DFT results

## trigonal Ti₂AgAl₃ (space group P3m1), (112̄0) face, 5.8 Å thick film
PET-OMat-S (machine-learned potential) results
γ_surf: 1.24 J m-2

## hexagonal Zr₄C₂TeSe (space group P6̄m2), (112̄0) face, 6.9 Å thick film
MACE-MPA-0 (machine-learned potential) results
γ_surf: 1.54 J m-2

## rhombohedral divanadium trioxide, (112̄0) face, 9.5 Å thick film
vdW-DF results
remark: doubtful: it includes the strain energy of another functional's geometry
γ_surf: 1.39 J m-2

## tetragonal CsRbOsO₄ (space group I4̄), (100) face, 16.6 Å thick film
PBEsol results
γ_surf: 0.16 J m-2

## orthorhombic CaY₂Se₄ (space group Imma), (110) face, 5.8 Å thick film
PET-OMAD-S (machine-learned potential) results
γ_surf: 0.41 J m-2

## orthorhombic Ti₃Rh (space group Cmcm), (001) face, 17.5 Å thick film
r²SCAN+SOC results
remark: doubtful: it includes the strain energy of another functional's geometry
γ_surf: 2.19 J m-2

## Mo2GeSi3 (space group P4mm), (110) surface, 9.1 Å film
HSE06 results
remark: doubtful: it includes the strain energy of another functional's geometry
γ_surf: 2.33 J m-2

## Y2RuCo (space group Fm-3m), (110) surface, 7.1 Å film
HSE06 results
remark: doubtful: it includes the strain energy of another functional's geometry
γ_surf: 0.93 J m-2